Simulation summary

Formula, Space group, Case, Theory, Remark, Average electron effective mass [mₑ], experiment
LuTaO4, P-4m2, -, r2SCAN meta-GGA, doubtful, 0.73, -
half-Heusler HfPdSn, -, -, r2SCAN meta-GGA, -, 0.53, -
Sn3S2Se4, -, "isolated sheet, biaxial in-plane strain ε = +1.6%", optB88-vdW, doubtful, 0.36, -
Cd2Zn6S6TeSe, Pm, +3% biaxial strain in the (100) plane, DFT-LDA, -, 0.10, -
InAl2N3, P63mc, -, r2SCAN meta-GGA, -, 0.24, -
Sn3GeSSe7, -, "isolated sheet, biaxial in-plane strain ε = +1%", DFT (PBEsol), doubtful, 0.35, -
LaLuTaNbO8, P2, +1% biaxial strain parallel to (010), DFT (PBEsol), -, 2.33, -
Mg2PtO4, Imma, -0.75% uniaxial strain along [001], DFT-LDA, -, 0.71, -
Y3BiO4Se2, Amm2, -0.5% biaxial strain parallel to (010), r2SCAN meta-GGA, -, 0.92, -
Mo4SSe7, Cm, at 3 GPa, PBE+D3(BJ), doubtful, 0.48, -
rutile TiO2, P42/mnm, -3% biaxial strain parallel to (001), PW91, doubtful, 0.88, "unstrained TiO2 (anatase, I41/amd): electron mass 1 m_e (smallest effective mass, slightly oxygen-deficient)"
In2Al2S5O, C2, -, r2SCAN meta-GGA, -, 0.18, -
MgCdZn2O4, R3m, +0.75% biaxial strain parallel to (0001), DFT (PBE), -, 0.16, -
BaPbHf2O6, P4/mmm, -, MS2, -, 0.80, -
Pb2ZrTiO6, P4mm, +2.4% biaxial strain parallel to (001), DFT (PBE), doubtful, 0.90, -
RbAsF6, R-3, uniaxial strain ε = -0.8% along [0001], DFT (PBE), -, 1.09, -
tetragonal SrHfO3, -, -2.4% biaxial strain parallel to (001), DFT (PBE), -, 0.68, -
Be3CdO4, I-42m, -, r2SCAN meta-GGA, -, 0.39, -
AlBNP, P3m1, -1% biaxial strain parallel to (0001), DFT (PBE), -, 0.43, -
Sr2GaTaO6, I4/m, -, DFT (PBE), -, 1.39, -
SnSi3O8, C2, -1.2% biaxial strain parallel to (001), DFT (PBEsol), -, 0.73, -
GaAlO3, Cm, "+1.5% biaxial strain in the (100) plane, other dimensions held", DFT (PBE), -, 0.31, -
Sr2TiSnO6, P4/mmm, -, DFT (PBEsol), doubtful, 0.63, -
WMo3Te8, Imm2, -2.4% biaxial strain parallel to (001), rev-vdW-DF2, -, 0.46, -
HfZr3O8, P-4m2, -0.8% biaxial strain in the (001) plane, DFT (PBE), -, 0.89, -
AlTaO4, Cmc21, -, r2SCAN meta-GGA, doubtful, 2.09, -
α-Ga4GeO8, -, -, DFT-LDA, -, 0.26, -
Ga4AlP5, R3m, +4.5% shear strain between [11-20] and [1-100], vdW-DF-C09, -, 0.38, -
h-WO3, P6/mmm, +4.5% shear deformation between [11-20] and [1-100], DFT (PBE), -, 0.25, "unstrained WO3 (P21/c): electron mass 0.9 m_e (298 K, approximate value)"
MgCd2Zn2S5, R3m, -, rVV10+U, -, 0.16, -
In2GaAlP4, R3m, -, DFT (PBEsol), -, 0.11, -
RbTlSnF6, P3m1, on the lattice of CsTlSnF6, DFT (PBE), -, 1.54, -